Calculated properties

compound & symmetry & system & method & remark & result \\
\hline
Ti$_{3}$ZnC$_{2}$ MAX phase & - & - & DFT (LDA) & doubtful: it includes the strain energy of another functional's geometry & E$_{form}$ -0.75 eV atom⁻¹ \\
CrSi2 & Fddd & +3% biaxial strain in the (001) plane & DFT-HSE06 & - & wavenumber of the lowest-lying optical phonon at the Brillouin zone centre (negative if imaginary) 179.1 cm^-1 \\
Ga$_{2}$BAs$_{3}$ & I$\bar{4}$m2 & +3% biaxial strain in the (001) plane, other dimensions held & MS-PBEl & - & strain energy E$_{s}$ 19.90 meV per atom; average in-plane stress (tensile positive) 4.866 GPa \\
Ga$_{2}$C & P$\bar{3}$m1 & - & WC & - & electronic density of states near the Fermi level (within about 0.2 eV) 0.206 states/eV per atom; average v$_{F}$ 8.720 10⁵ m/s \\
CoPtCu$_{10}$ & C2/m & at 3 GPa & DFT-HSE06 & - & magnetic moment per atom 0.16 μB per atom \\
Zn$_{2}$SnSiSbP$_{3}$ & P1 & - & DFT-r2SCAN & - & cell volume per atom 22.6 Å³/atom \\
Hf$_{3}$SnO$_{8}$ & I$\bar{4}$2m & +1.2% biaxial strain in the (001) plane & r²SCAN+D3(BJ)-ATM & - & cell volume per atom 11.3 Å³/atom \\
NaLiAg$_{2}$HfS$_{4}$ & P$\bar{4}$2m & +2% biaxial strain in the (001) plane & rev-vdW-DF2 & - & strain energy E$_{s}$ 3.801 meV per atom; average in-plane stress (tensile positive) 1.301 GPa \\
argutite (GeO$_{2}$) & - & +6.75% shear strain between [001] and [110] & B3LYP & - & wavenumber of the lowest-lying optical phonon at the Brillouin zone centre (negative if imaginary) 173.9 cm^-1 \\
CdBeZn$_{2}$O$_{4}$ & I$\bar{4}$2m & - & PBE0 & - & theoretical direct band gap 3.418 eV; isotropic shear modulus μ (Hill approximation) 54.16 GPa; Hill-averaged Young's modulus 144.9 GPa; single-crystal elastic constant C11 219.0 GPa; single-crystal elastic constant C12 133.3 GPa; single-crystal elastic constant C13 129.5 GPa \\
As2 O1 S1 Se1 & P1, no. 1 & -1.6% (010) biaxial strain & r²SCAN+D3(BJ) & - & wavenumber of the lowest-lying optical phonon at the Brillouin zone centre (negative if imaginary) 49.78 cm^-1 \\
Sc$_{2}$NbVO$_{7}$ & Cm & - & HISS & - & magnetic moment per atom 0.18 μB per atom \\
PdRu$_{7}$Si$_{4}$ & I$\bar{4}$2m & - & PET-OMat-S (machine-learned potential) & - & B$_{0}$ 210 GPa \\
Co$_{2}$FeCu$_{7}$ & Pm & - & AM05 & doubtful: it includes the strain energy of another functional's geometry & E$_{form}$ 0.07 eV atom⁻¹ \\
α-BaHfP$_{2}$O$_{8}$ & - & -0.75% uniaxial strain along [001] & DFT-PBEsol & without LO-TO splitting & highest phonon wavenumber at q = 0 (without LO–TO splitting) 1176 cm^-1 \\
Mn$_{4}$Al$_{3}$Si & P4/mmm & - & DFT-PBEsol & - & electronic density of states near the Fermi level (within about 0.2 eV) 0.824 states/eV per atom; spin polarisation in the vicinity of the Fermi level -67.71 %; isotropic shear modulus μ (Hill approximation) 73.85 GPa; Hill-averaged Young's modulus 194.4 GPa; single-crystal elastic constant C11 249.6 GPa; single-crystal elastic constant C12 127.2 GPa \\
SnHgS$_{2}$ & P$\bar{3}$m1 & - & DFT-HSE06 & - & theoretical direct band gap 1.025 eV \\
intermetallic Au2AgPdIn2 & C2, monoclinic & - & DFT-r2SCAN & doubtful: the cells may differ in a second way, such as a distortion that only some of them made, so their differences needn't come from the stated change & wavenumber of the lowest-lying optical phonon at the Brillouin zone centre (negative if imaginary) 40.04 cm^-1 \\
Nb$_{5}$Si & Cmmm & on the lattice of Nb5Ga & DFT-r2SCAN & - & electronic density of states near the Fermi level (within about 0.2 eV) 0.811 states/eV per atom \\
CaWO$_{4}$ & P2/c & - & AM05 & - & theoretical bandgap 3.35 eV \\
VTi$_{2}$SiC$_{4}$ & P3m1 & - & DFT-PBEsol & - & cell volume per atom 11.8 Å³/atom \\
SrTiPt$_{2}$Ga & I$\bar{4}$m2 & -1% biaxial strain in the (001) plane & HISS & - & theoretical bandgap 0.00 eV \\
PbBrI & P2$_{1}$/m & - & r²SCAN+rVV10 & without LO-TO splitting & highest phonon wavenumber at q = 0 (without LO–TO splitting) 122 cm^-1 \\
MgGa$_{2}$GeN$_{4}$ & I$\bar{4}$2m & on the lattice of MgAl2GeN4 & DD-RSH-CAM & - & theoretical bandgap 4.34 eV \\